Simulation summary

Crystal  Symmetry  System  Functional  Remark  Result
α-cristobalite SiO2(101) with 4.9 single silanols per nm²  -  N atom (in C8H17FeN2; bonded to 2 C and Fe; accepting an H bond from O; one of 2 alike) of the adsorbed product of the step O-H* + Fe(iPr-amd)2 → O-Fe(iPr-amd)* + HiPr-amd (iPr-amd = N,N'-diisopropylacetamidinato), coverage 0.61 per nm²  PBEsol ΔSCF on r2SCAN+rVV10 geometries  its lab check passed, but had no case like this; the product may have lower forms; less sure, as electrons probably drifted into a level that the hole pulls down  BE(N 1s) relative to E_vac of the surface prior to adsorption (single-line experimental calibration) 403.36 eV
SiMe3Cl adsorbed on graphite(0001)  -  coverage 0.77 per nm², intact  r2SCAN+rVV10  -  Bader charge on the adsorbate (net, positive for electron loss) 0.00 e; work function change upon adsorption -0.23 eV
Ga-Zn-O in the amorphous phase (Ga:Zn at. ratio 1:5)  -  O atom (neighbours Ga at 1.84 Å (which has 4 O), Zn at 1.91 Å (3 O), Zn at 1.99 Å (4 O); 3.03 Å from the defect) at an O vacancy (charge +2; the missing O was bonded to 1 Ga and 3 Zn; nearest metals Zn at 2.3 Å, Zn at 2.4 Å, Zn at 2.5 Å, Ga at 3.1 Å and Zn at 3.4 Å)  DFT (r2SCAN)  such values missed their lab check; a learned potential made the glass; includes a lasting rearrangement of the glass  ¹⁷O NMR quadrupolar coupling parameter C_Q -3.09 MHz; electric field gradient asymmetry parameter 0.86
Mn substituting for Al at the Σ7 (321)[-111] symmetric tilt grain boundary in CsCl-type RuAl  -  1.0 solute atoms per nm²  DFT-LDA  the solute's site lies off the boundary plane  magnetic moment of the Mn solute 2.43 μB
otherwise clean InAs(111)B-2×2  -  reaction C2H5* → C2H5(g) (desorption of a radical) at a surface As adatom, a neighbouring As bears nothing, 1.92 nm² cell  HSE06-D3(BJ)//r2SCAN+rVV10  not checked against measurements  E_desorption 0.94 eV
polar orthorhombic HfO2  Pca2_1, orthorhombic  Sr–N complex (SrHf–NO), in its lowest form at each charge  hybrid DFT (HSE06)  its two charges lie on unlike sites or axes; not checked against measurements  donor level (0/+) above Ev 1.87 eV; pressure coefficient of the energy separation from the VBM up to the (+1/0) level -13 meV/GPa; pressure dependence of the (+1/0) level depth below EC, d(EC − ET)/dP 21 meV/GPa
β-Si3N4(0001) with surface densities of 6.0 nm⁻² for NH2 and 6.0 nm⁻² for NH  -  band of the twist of NH2 bonded to Hf and Si (mixed with the wag of NH2 bonded to Hf and Si; 2 modes per cell) at the reacting site after the step N-H* + HfCl4 → N-HfCl3* + HCl, 1.5 nm² cell  DFT (PBEsol)  not checked against measurements; the product may have lower forms; rough, from few k-points  integrated IR absorption intensity per cell, summed over both in-plane polarisations 220 km/mol
gas-phase abstraction MoH2(EtCp)2 + CH3 → MoH2(cyclo[C(CH2CH2)CHCHCHCH])(EtCp) + CH4  -  -  r2SCAN-D4//ωB97X-D3(BJ)  the same calculation in ωB97M-V missed its lab check on transition metals' reaction enthalpies  molar reaction enthalpy ΔrH at T = 298 K -16.0 kJ mol⁻¹
AlN  -  vacancy–Sc complex (VAl–ScAl), charge -1, spin 1, about Cs symmetry, nucleus: N with 4 Al at 1.88 to 1.90 Å, 2.9 Å from the atom with the most spin, mean of 2 alike  hybrid DFT (HSE06)  -  ¹⁴N isotropic hyperfine coupling constant 1.83 MHz; nitrogen-14 anisotropic hyperfine parameter (A∥ − a)/2 1.03 MHz; CQ(¹⁴N) -0.04 MHz; net spin within the atom's Voronoi cell 0.034 electrons; s-orbital spin population in the atom's PAW sphere 0.002 electrons; integrated p spin density inside the atomic PAW sphere 0.025 electrons
alpha-Al2O3  -  Zn–La complex (ZnAl–LaAl), charge 0, spin 1/2, about C1 symmetry, nucleus: Zn with 4 O at 1.88 to 2.06 Å, part of the defect, 2.43 Å from the atom with the most spin  r2SCAN on HSE06 geometries  the isotropic part lacks core polarization  isotropic part of the zinc-67 hyperfine coupling -8.99 MHz; ⁶⁷Zn anisotropic hyperfine constant b (A∥ = a + 2b) -1.48 MHz
cubic Sc2O3  Ia-3  N on O's site next to Zr on Sc's site, charge 0, on the Sc site with 6 O at 2.08 to 2.16 Å, atom: Zr with 1 N at 2.02 Å and 5 O at 2.09 to 2.19 Å, part of the defect  r2SCAN ΔSCF  such values missed their lab check, which had only other elements  Zr 3d core-level shift with respect to Zr_Sc in the +1 charge state -1.02 eV; Zr 3d BE shift due to initial-state effects, relative to the Zr-on-Sc defect at q = +1 -0.84 eV; final-state component of the Zr 3d CLS (vs. Zr_Sc with q = +1) -0.18 eV
BH3* → BH2* + H* on Mo(321) precovered with 7.2 Cl/nm²  -  1.11 nm² cell  RPBE//rev-vdW-DF2  the layer rearranges into a higher form than its reference, and a lower one may exist; any barrier to entering the layer is left out; the top lies below the separated reactants or products  saddle-point energy with respect to the gaseous reactant -1.58 eV
TaN  P-62m, hexagonal  gold dopant on a nitrogen site, chemical potentials bounded by the elemental phases or spontaneous vacancy formation, competing compounds not considered  optB86b-vdW on r2SCAN geometries  not checked against measurements; may not be converged with the cell's size  Au impurity formation energy in the Ta-rich limit, referenced to bulk Au 6.73 eV; Au impurity formation energy in the N-rich limit, referenced to bulk Au 9.41 eV
h-BN  -  N vacancy (VN), net spin 0 μB at charge +1 and 1 μB at charge 0  DD-r2SCAN  such values missed their lab check  PL band width W(0 K) for electron capture by the +1 state 0.39 eV; FWHM at 0 K of the luminescence from hole capture by a centre of charge 0 0.61 eV
BP  F-43m, cubic  Cu_i at the 30° P-core Shockley partial, Burgers vector 1/6⟨112⟩, line along ⟨110⟩, glide plane (111), core structure: glide set, with its core atoms paired along the line, one defect per 12.8 Å of line  DFT (r2SCAN)  -  dNN(Cu), bulk, q = +1 2.05 Å; Löwdin partial charge of Cu in the bulk for the +1 charge state 1.04 e
a-In–Ga–Zn–O with cation ratio In:Ga:Zn = 1:4:1  -  O atom (bonded to 1 In, 1 Ga and 1 Zn; 3.42 Å from the defect) at an O vacancy (charge +2; the missing O was bonded to 1 In and 2 Ga; nearest metals Ga at 2.1 Å, In at 2.1 Å, Ga at 2.6 Å, Ga at 3.0 Å and In at 3.5 Å)  DFT (r2SCAN)  not checked against measurements; a learned potential made the glass; without the cell's charged background, about 0.2 eV higher per unit of positive charge; with the core hole its sign may differ  O 1s binding energy shift in the initial-state approximation, relative to the O mean in the pristine film -0.19 eV; change in the atom's initial-state O 1s binding energy on introducing the defect 0.41 eV
a shorted capacitor of wurtzite Al0.86B0.14N (0001) between MoSi2(110) electrodes  -  8 cation planes thick, ordered alloy with zigzag chains of the rarer cation, tetragonal MoSi2 strained to fit the film, abrupt single-domain model  PBEsol on r2SCAN+rVV10 geometries  not checked against measurements; an electrode reconstructed  out-of-plane electric field Ez inside the film (negative if antiparallel to P) -1.9 MV/cm
the reaction SiH3Cl* → SiH2Cl* + H* on Si-terminated CoSi2(111) precovered with 2.7 Me-amd per nm²  -  1.49 nm² cell, Me-amd: N,N'-dimethylacetamidinate  RPBE//rev-vdW-DF2  the layer has a lower arrangement that the search missed; DFT didn't follow the whole path; the reactant is unbound in this method, so this means little  ETS − EIS, with the adsorbed reactant as initial state 0.21 eV
Si(100)(2×1) with two Cl atoms per dimer (one on each Si)  -  etch step (*Si)SiCl3 + H2O(g) → *SiH + SiCl3(OH)(g) (H2O breaking the last Si-Si back bond; once the site has reacted with 2 Cl2), 1.18 nm² cell  r2SCAN+rVV10  includes the strain of a crowded layer; its k-points omit Γ, so the gap may be too wide  E_HOMO − E_vac of the slab before reaction -6.32 eV; vacuum-aligned LUMO level of the starting slab -4.66 eV
B interstitial at the (103)[010] symmetric tilt GB in C11b MoSi2  -  one solute atom per 0.99 nm²  DFT (r2SCAN)  not checked against measurements  free-surface segregation energy ΔE_seg^FS in MoSi2, relative to the solute on an interstitial bulk site, for the most stable site on either fracture surface (negative = segregation favored) -2.20 eV
amorphous In-Zn oxide (In:Zn = 2:1)  -  O atom (bonded to 2 In and 2 Zn at 1.95 to 2.14 Å), defect-free, quenched sample 8  LAK on r2SCAN geometries  such values missed their lab check; a learned potential made the glass  ¹⁷O NMR quadrupolar coupling parameter C_Q 1.32 MHz
reaction SiH3Br* → SiH2Br* + H* on Si-terminated ZrSi2(021) (axes c < a < b)  -  -  r2SCAN+rVV10//rev-vdW-DF2  the same calculation in rev-vdW-DF2 missed its lab check  ETS − EIS, with the adsorbed reactant as initial state 0.20 eV; saddle-point energy with respect to the gaseous reactant -0.33 eV
Mo substituting for Ni at the Σ9 (221)[1-10] symmetric tilt grain boundary in CsCl-type NiAl  -  most stable site, one solute atom per 0.74 nm²  DFT (r2SCAN)  -  solute-to-nearest-Ni distance for the Mo solute 2.55 Å; solute-to-nearest-Al distance for the Mo solute 2.56 Å; Bader partial charge of the Mo impurity atom -1.99 e; Hirshfeld magnetic moment of the Mo solute 0.00 μB; V_Vor(Mo solute) 12.9 Å3
a Si dangling bond (backed by two C and one O) near the interface of SiO2 on 3C-SiC(001)  -  0.7 Å into the 3C-SiC from interface 1, total charge 0, reaction: Si• + H2 → Si-H + H  RPBE  one path at one site in one model; the end is hardly a minimum; the same calculation in HSE06 missed its lab check  energy of the reaction-path end point relative to the neutral dangling bond and H2 at infinite separation 1.50 eV
Si2N2O/Si(001) interface  -  O vacancy (charge +2; 2.8 Å into the amorphous Si2N2O from the interface; nearest its centre are O at 2.1 Å, O at 2.2 Å and Si at 2.6 Å) in a stack  PBEsol on HSE06 geometries  atoms' shifts narrowly missed their lab check; one small model of the interface  initial-state O 1s binding energy shift due to the defect, for a single atom 2.1 Å from the defect centre 1.20 eV; initial-state O 1s binding energy shift due to the defect, for a single atom 2.2 Å from the defect centre 1.28 eV; initial-state Si 2p binding energy shift due to the defect, for a single atom 2.6 Å from the defect centre 1.00 eV; initial-state N 1s binding energy shift due to the defect, for a single atom 2.8 Å from the defect centre 1.14 eV; defect-induced Si 2p core-level binding energy shift (initial-state approximation, single atom at 2.8 Å from the defect centre, lower-valued of 2 groups there) 0.77 eV; initial-state ΔBE(Si 2p) due to the defect (single atom, higher ΔBE of 2 site types 2.8 Å from defect center) 0.99 eV
4H-SiC  -  H interstitial adjacent to a vanadium substitutional on Si, 4H polytype, charge 0, spin 1, on the quasi-cubic site of Si, about Cs symmetry, nucleus: Si with 4 C at 1.84 to 1.93 Å, 2.73 Å from the atom with the most spin, mean of 2 alike  hybrid DFT (HSE06)  the isotropic part lacks core polarization  weakest principal silicon-29 hyperfine coupling -17.4 MHz; ²⁹Si A-tensor principal component of second-largest magnitude -18.1 MHz; ²⁹Si A-tensor eigenvalue of greatest magnitude -20.5 MHz
p(2×2)-O/Ir(111) (0.25 ML, fcc hollow)  -  Cl atom (in Cl2Ga; bonded to Ga) of reacted GaCl3 (split into Cl2Ga (on Ir) and Cl (on Ir)), coverage 0.98 per nm²  r2SCAN ΔSCF on r2SCAN+rVV10 geometries  its lab check passed, but had no case like this; other products may be lower  BE(Cl 2p3/2) relative to the Fermi edge with single-line experimental calibration 198.05 eV
B ingress at the Si-terminated (011) face of PtSi  -  axes b < a < c, 1.3 B atoms/nm², from its most stable site on the surface to that up to 2.37 Å deep  RPBE + harmonic transition-state theory on rescaled rev-vdW-DF2 geometries and vibrations  not checked against measurements; metastable, as a structure with a displaced host atom lies lower; a lower route may have been missed; a lower minimum on the outer side makes the barrier from there higher; the saddle leads to a state with a displaced host atom  log₁₀ k (T = 200 °C, k in s⁻¹) 0.1; log₁₀ k (T = 300 °C, k in s⁻¹) 2.4; log₁₀ k (T = 400 °C, k in s⁻¹) 4.0
anatase TiO2 (I41/amd) with Sb on 1.56% of the Ti sites (4.6×10²⁰ cm⁻³)  -  periodic array of neutral dopants, at the undoped r2SCAN lattice, no spin-orbit coupling  TASK on r2SCAN geometries  the same calculation in HSE06 missed its lab check  c-axis optical effective mass of the undoped host at the same electron density in the rigid-band approximation 5.26 m₀; rigid-band optical mass m*_opt perpendicular to c of the undoped crystal at matched electron density 0.570 m₀
non-crystalline GaF3  -  reaction Ga(Me2amd)2* + F* + H(Me2amd)(g) → Ga(Me2amd)3* + HF(g) (Me2amd = N,N'-dimethylacetamidinate) at a top Ga atom (originally bonded to 5 F), 1.39 nm² cell  HSE06-D3(BJ)//r2SCAN+rVV10  not checked against measurements; a state may be metastable; crowded by its periodic images; one site of one small amorphous model  ΔE_rxn for the ligand-uptake step 0.26 eV
first intermediate in the aqueous cleavage of the Ge-O bond of Ge(GeH3)2(OH)-OGeH3 (a cluster model of germanium's native oxide) by H3PO4  -  3 further explicit waters, etchant at 1 mol/L, associative path; at this point: adduct  B3LYP-D4/C-PCM  -  length of the Ge–O bond to the leaving group 1.830 Å
bare rutile SnO2(110)  -  etch step F2(g) → F (on 1 O) + F (on 1 Sn) (F2 breaking its F-F bond), 1.29 nm² cell  r2SCAN+rVV10  sensitive to the slab's thickness  zero-point vibrational energy (ZPVE) contribution to the reaction energy from isolated reactants to product 0.05 eV